Na2AgScI6 (R3); r2SCAN+rVV10; first-neighbor distance r(Ag–I) 2.76 Å; first-neighbor distance r(Sc–I) 2.83 Å; first-neighbor distance r(Na–I) 3.08 Å
YFeGa2 (Cmmm); r2SCAN; first-neighbor distance r(Fe–Ga) 2.41 Å; first-neighbor distance r(Y–Ga) 3.14 Å
AuZnAl (F-43m); r2SCAN; first-neighbor distance r(Au–Al) 2.60 Å; first-neighbor distance r(Au–Zn) 2.60 Å
CeMgSn (Pnma); r2SCAN; first-neighbor distance r(Mg–Sn) 2.91 Å; first-neighbor distance r(Ce–Sn) 3.33 Å
Y5Ga3 (P4/ncc); r2SCAN; shortest Ga–Ga bond length 2.63 Å; first-neighbor distance r(Y–Ga) 3.03 Å
Sr2Ag9Zn6 (P6/mmm); r2SCAN; first-neighbor distance r(Ag–Zn) 2.66 Å; first-neighbor distance r(Sr–Zn) 3.29 Å
Ca2ZnSnO5 (Cmc2_1); r2SCAN; first-neighbor distance r(Zn–O) 1.95 Å; first-neighbor distance r(Sn–O) 2.02 Å; first-neighbor distance r(Ca–O) 2.29 Å
LaCrAl4 (Pmma); r2SCAN; first-neighbor distance r(Cr–Al) 2.45 Å; first-neighbor distance r(La–Cr) 2.95 Å
BaSr4Pd2 (Ima2); r2SCAN; first-neighbor distance r(Sr–Pd) 3.00 Å; first-neighbor distance r(Ba–Pd) 3.23 Å
CsKGeSe2S (C2/m); r2SCAN+rVV10; first-neighbor distance r(Ge–S) 2.16 Å; first-neighbor distance r(Ge–Se) 2.29 Å; first-neighbor distance r(K–S) 3.16 Å; first-neighbor distance r(Cs–S) 3.49 Å
Yb4Hf3O12 (P-1); r2SCAN; first-neighbor distance r(Hf–O) 2.04 Å; first-neighbor distance r(Yb–O) 2.17 Å
thallium selenate (Tl2SeO4) (Pnma); r2SCAN; first-neighbor distance r(Se–O) 1.65 Å; first-neighbor distance r(Tl–O) 2.65 Å
Lu4MnS7 (Cm); r2SCAN; first-neighbor distance r(Mn–S) 2.53 Å; first-neighbor distance r(Lu–S) 2.60 Å
K2ScU3O11 (C2/c); r2SCAN+U; first-neighbor distance r(U–O) 1.95 Å; first-neighbor distance r(Sc–O) 2.09 Å; first-neighbor distance r(K–O) 2.78 Å
Hf5Sb (C2/m); r2SCAN; shortest Hf–Hf bond length 3.03 Å; first-neighbor distance r(Hf–Sb) 3.10 Å
C5H12AlN (P2_1/c); r2SCAN+rVV10; first-neighbor distance r(H–C) 1.09 Å; first-neighbor distance r(N–C) 1.49 Å; first-neighbor distance r(H–Al) 1.60 Å